freestanding HfO2 membrane with (001) faces and 4 cation layers, derived from the tetragonal P42/nmc polymorph, 2 O removed from each face of the 25 Å² slab cell with 2 F added for each one, indexed using cell edges of 3.6, 3.6 and 5.2 Å | one-shot HSE06 on r²SCAN+rVV10 orbitals and geometries (remark: not checked against measurements) | parent bulk phase energy with the monoclinic (P21/c) bulk set to zero: 155.5 meV per cation
a free-standing (111) film of 5 cation layers cut from cubic P-43m ZrO2, with 4 H2O taken up on each face per 45 Å² cell | r²SCAN on r²SCAN+rVV10 geometries (remark: not checked against measurements) | parent bulk phase energy with the monoclinic (P21/c) bulk set to zero: 112.2 meV per cation
unsupported (001) nanosheet comprising 7 cationic layers of orthorhombic Pca21-Hf0.5Zr0.5O2, bulk P ∥ c, alternating Hf/Zr planes, unpassivated, faces labeled by P as cut | PBEsol on r²SCAN+rVV10 geometries (remark: not checked against measurements) | parent bulk phase energy with the monoclinic (P21/c) bulk set to zero: 55.8 meV per cation